According to r2SCAN, Zr₆Sb₂As (Amm2) has a number of electrons in occupied 4d states per Zr atom of 3.2, a centroid of the occupied Zr 4d PDOS (EF = 0) of -2.10 eV, a number of electrons in occupied 5s states per Sb atom of 1.4, a centroid of the occupied Sb 5s PDOS (EF = 0) of -10.57 eV, a number of electrons in occupied 5p states per Sb atom of 3.6 and a centroid of the occupied Sb 5p PDOS (EF = 0) of -3.96 eV.